1. rhombohedral ordered Hf0.5Ti0.5N (R-3m, No. 166): r²SCAN electronic density of states at the Fermi level N(EF) 0.39 per eV per atom
2. monoclinic Sc6SiP2Te3 (C2/m, No. 12): r²SCAN resistivity–mean free path product along the worst axis 50.6 ×10⁻¹⁶ Ω m²
3. Na2SbO(OH)5 (P-1): r²SCAN energy separation ΔE to the next valence band 0.01 eV
4. tetragonal Al4Fe8U (I4/mmm, No. 139): r²SCAN average Bader volume of U 20.4 Å3, average Bader volume of Fe 14.5 Å3, average Bader volume of Al 11.0 Å3
5. BiCrGeO6 (P42nm): r2SCAN+U hull distance 97 meV per atom, calculated density 7.25 g/cm³, spin-orbit-corrected formation energy per atom -1.621 eV/atom
6. tetragonal Cu2Ge (P4/nmm, No. 129): r²SCAN bulk modulus B 122 GPa
7. NaAg2GaF8 (C2/m): r2SCAN shifted to the HSE06 gap n∞ 1.64, optical dielectric constant 2.69, optical constant n at 589 nm 1.72, double refraction at long wavelengths 0.223, Δn at 589 nm 0.282, reciprocal dispersive power 6.6
8. hexagonal Sr3Na3Sb2As (P-62m, No. 189): r2SCAN+rVV10 mh* (ab plane) 1.7 m_e, c-axis hole effective mass 0.15 m_e
9. rhombohedral ScLa2Ca (R-3m, No. 166): r²SCAN cell volume per atom 35 Å³ per atom
10. BaTi(PO4)2 (P-3m1): r²SCAN minimum P–O interatomic distance 1.51 Å, minimum Ti–O interatomic distance 1.93 Å, minimum Ba–O interatomic distance 2.94 Å
11. TlCrPuO6 (P-31c): r²SCAN electron density-of-states effective mass 9.8 m_e, electron effective density of states (Nc) at room temperature 7.7e+20 per cm³, energy difference from the first conduction band to the next with the same spin 0.00 eV, ΔE from CBM to opposite-spin CBM 0.62 eV, effective mass of a hole (m*h) 2.2 m_e, density of states effective mass of holes 3.9 m_e
12. langasite-type Zn3La3Ge2SbO14: r2SCAN shifted to the HSE06 gap n∞ 1.87, optical dielectric constant 3.50, optical constant n at 589 nm 1.90, double refraction at long wavelengths 0.014, Δn at 589 nm 0.014, reciprocal dispersive power 44